First-principles data

crystal, case, method, remark, result
amorphous HfO2 surface bearing 6.7 OH groups per nm², "trimethylindium adsorbed on a full inhibitor layer of aniline (bound by aniline + OH* → C6H6N* + H2O; 4.2 per nm²), less one molecule per cell,, 1.19 nm² cell", transition-state theory on HSE06-D3(BJ)//r2SCAN+rVV10, not checked against measurements; one patch of a glass that a learned potential made; with estimated vibrations, Arrhenius activation energy of molecular desorption (250 °C) 0.72 eV; log10 of the rate constant of molecular desorption in s⁻¹ (150 °C) 7.7; log10 of the rate constant of molecular desorption in s⁻¹ (250 °C) 9.4; log10 of the rate constant of molecular desorption in s⁻¹ (350 °C) 10.5
amorphous SiO2 surface bearing 4.1 OH groups per nm², "HfCl4 adsorbed on a full inhibitor layer of phenylphosphonic acid (bound by PhPO3H2 + OH* → PC6H6O3* + H2O; 3.4 per nm²), less one molecule per cell,, 1.45 nm² cell", transition-state theory on r2SCAN+rVV10, not checked against measurements; one patch of a glass that a learned potential made; the slab has a lower form; with estimated vibrations, Arrhenius activation energy of molecular desorption (250 °C) 1.87 eV; log10 of the prefactor of molecular desorption in s⁻¹ (250 °C) 18.0; log10 of the rate constant of molecular desorption in s⁻¹ (150 °C) -4.3; log10 of the rate constant of molecular desorption in s⁻¹ (250 °C) -0.1; log10 of the rate constant of molecular desorption in s⁻¹ (350 °C) 2.8
W(110) (clean surface), "MoCl5 adsorbed on a full inhibitor layer of 1-octanethiol (bound by OctSH → C8H17S* + ½ H2; 6.1 per nm²), 1.48 nm² cell", transition-state theory on r2SCAN+rVV10, "not checked against measurements; the adsorbed precursor is ionized, so this holds only at about one per cell; with estimated vibrations", Arrhenius activation energy of molecular desorption (400 °C) 0.78 eV; log10 of the prefactor of molecular desorption in s⁻¹ (400 °C) 16.8; log10 of the rate constant of molecular desorption in s⁻¹ (250 °C) 9.3; log10 of the rate constant of molecular desorption in s⁻¹ (400 °C) 11.0; log10 of the rate constant of molecular desorption in s⁻¹ (550 °C) 12.1
Ru(0001) (clean surface), "RuO4 adsorbed on a full inhibitor layer of butanoic acid (bound by nPrCOOH → C4H7O2* + ½ H2; 6.3 per nm²), 1.57 nm² cell", transition-state theory on r2SCAN+rVV10, "not checked against measurements; it binds more strongly between the inhibitors; the adsorbed precursor is ionized, so this holds only at about one per cell; with estimated vibrations", Arrhenius activation energy of molecular desorption (250 °C) 0.73 eV; log10 of the prefactor of molecular desorption in s⁻¹ (250 °C) 15.4; log10 of the rate constant of molecular desorption in s⁻¹ (150 °C) 6.7; log10 of the rate constant of molecular desorption in s⁻¹ (250 °C) 8.4; log10 of the rate constant of molecular desorption in s⁻¹ (350 °C) 9.5
clean TiN (100) facet, "bis(ethylcyclopentadienyl)ruthenium adsorbed on a full inhibitor layer of methanesulfonic acid (bound by MeSO3H → CH3SO3* + ½ H2; 5.6 per nm²), less one molecule per cell,, 1.78 nm² cell", transition-state theory on rev-vdW-DF2//r2SCAN+rVV10, not checked against measurements; with estimated vibrations, Arrhenius activation energy of molecular desorption (250 °C) 0.61 eV; log10 of the rate constant of molecular desorption in s⁻¹ (150 °C) 11.0; log10 of the rate constant of molecular desorption in s⁻¹ (250 °C) 12.4